DFT (PBEsol) run on lithium iodide [Fm-3m] finished: highest zone-centre vibration of the computed cell = 171.1 cm⁻¹
DFT (PBE) run on W3Se4S2, two-dimensional (2D) nanosheet finished: highest zone-centre vibration of the computed cell = 388.1 cm⁻¹
GFN1-xTB (tight binding) run on In4SbAs2P [P-42m] finished: highest zone-centre vibration of the computed cell = 317.5 cm⁻¹
rigid-ion Morse (force field) run on SnMgSiO5 [Amm2] finished: highest zone-centre vibration of the computed cell = 927.0 cm⁻¹
DFT (PBE) run on Li4GeS3O [Cmc21] finished: highest zone-centre vibration of the computed cell = 599.9 cm⁻¹, hole mass (harmonic mean over directions) = 0.858 m_e
DFT (PBEsol) run on ordered chalcopyrite zinc tin diphosphide finished: highest zone-centre vibration of the computed cell = 350.1 cm⁻¹
PET-OMat-S (machine-learned potential) run on WTiNb2O8 [Pm] finished: highest zone-centre vibration of the computed cell = 686.5 cm⁻¹
PET-MAD-S 1.6 (machine-learned potential) run on WRbKCl6 [F-43m] finished: highest zone-centre vibration of the computed cell = 348.8 cm⁻¹
MACE-MPA-0 (machine-learned potential) run on CdCsIBr2 [P4/mmm] finished: highest zone-centre vibration of the computed cell = 153.9 cm⁻¹
MACE-MPA-0+D3(BJ) (machine-learned potential) run on SbAsNb2O8 [Pm] finished: highest zone-centre vibration of the computed cell = 850.4 cm⁻¹
DFT (PBE) run on In4SbAs3 [P-43m] (remark: doubtful) finished: highest zone-centre vibration of the computed cell = 192.3 cm⁻¹
MACE-MPA-0 (machine-learned potential) run on SnZr2Sr2BaO9 [Cmmm] finished: highest zone-centre vibration of the computed cell = 765.9 cm⁻¹